First-principles data

Zn2MgS3 in #156, neutral S vacancy (next to 4 Zn), 24-atom cell, from the pure elements
functional: PBEsol+D3(BJ)
remark: doubtful: it includes the strain energy of another functional's geometry
E_f: 4.25 eV

ordered Al0.5Ga0.5P in #115, neutral antisite Al on the Ga sublattice, 32-atom cell, from the pure elements
functional: r²SCAN+D3(BJ)
remark: doubtful: it includes the strain energy of another functional's geometry
E_f: -0.47 eV